Calculated properties

compound & space group & case & theory & remark & result \\
\hline
Ni$_{3}$Al & Pm$\bar{3}$m & diffusion of interstitial P, via a kick-out step in which P replaces a lattice Ni atom & r2SCAN+rVV10 on rescaled r2SCAN geometries & not checked against measurements; run without spin, though r2SCAN would give the crystal moments & migration barrier for diffusion in three dimensions (without zero-point energy) 1.75 eV; migration barrier for diffusion in three dimensions (with zero-point energy from r2SCAN) 1.70 eV \\
RuO$_{2}$ & P4$_{2}$/mnm & diffusion of interstitial B & r2SCAN & not checked against measurements; run without spin, though r2SCAN would give the crystal moments & migration barrier for diffusion in three dimensions (without zero-point energy) 2.54 eV; migration barrier for diffusion in three dimensions (with zero-point energy) 2.49 eV \\
Nb$_{4}$N$_{3}$ & I4/mmm & diffusion of interstitial F, stable configuration: substitutional F on the N sublattice plus the ejected N atom & r2SCAN & not checked against measurements; the lowest interstitial has a host atom off its site, which may take a high barrier to reach & migration barrier for diffusion in three dimensions (without zero-point energy) 3.13 eV; migration barrier for diffusion in three dimensions (with zero-point energy) 3.15 eV \\
HfN & Fm$\bar{3}$m & diffusion of interstitial He & PBEsol on rescaled r2SCAN geometries & not checked against measurements & migration barrier for diffusion in three dimensions (without zero-point energy) 1.10 eV; migration barrier for diffusion in three dimensions (with zero-point energy from r2SCAN) 1.09 eV \\
NbAl$_{3}$ & I4/mmm & diffusion of interstitial He & PBEsol on rescaled r2SCAN geometries & not checked against measurements; one hop wasn't confirmed by a DFT saddle, so a barrier may be higher & migration barrier for diffusion in three dimensions (without zero-point energy) 1.20 eV; migration barrier for diffusion in three dimensions (with zero-point energy from r2SCAN) 1.19 eV \\
RhAl & Pm$\bar{3}$m & diffusion of interstitial S & PBEsol on rescaled r2SCAN geometries & not checked against measurements; the small cell strains the interstitial, raising its energy; the small cell strains the saddle, raising its energy & migration barrier for diffusion in three dimensions (without zero-point energy) 0.61 eV; migration barrier for diffusion in three dimensions (with zero-point energy from r2SCAN) 0.60 eV \\
Ni$_{2}$Al$_{3}$ & P$\bar{3}$m1 & diffusion of interstitial S, stable configuration: substitutional S on the Ni sublattice plus the ejected Ni atom & r2SCAN+rVV10 on rescaled r2SCAN geometries & not checked against measurements; the lowest interstitial has a host atom off its site, which may take a high barrier to reach; in the undisturbed crystal it would dissolve less, bind to vacancies more strongly and perhaps move faster; reaching this path from the most stable site may cost more & migration barrier for diffusion in three dimensions (without zero-point energy) 2.92 eV; migration barrier for diffusion in three dimensions (with zero-point energy from r2SCAN) 2.92 eV \\
NbB$_{2}$ & P6/mmm & diffusion of interstitial O & RPBE on rescaled r2SCAN geometries & not checked against measurements; the real crystal is probably full of vacancies, unlike this ideal one & migration barrier for diffusion in three dimensions (without zero-point energy) 1.20 eV; migration barrier for diffusion in three dimensions (with zero-point energy from r2SCAN) 1.15 eV \\